DFT results

According to HSE06, Mg2SeTe (R3m) (-1.2% biaxial strain in the (0001) plane) has an average volume per atom of 29.3 A^3/atom.
At the r²SCAN+D3(BJ)-ATM level, YHfInAl (P4mm) shows a density of states within about 0.2 eV of the Fermi energy of 0.804 states/eV per atom.
According to r²SCAN, Al4NP2As (Pm) (remark: doubtful: the gap is so narrow that the bands may be inverted) has an effective mass of electrons of 0.19 m_0.
At the r²SCAN+rVV10 level, HfTiSi (I4/mmm) shows a density of states within about 0.2 eV of the Fermi energy of 0.827 states/eV per atom.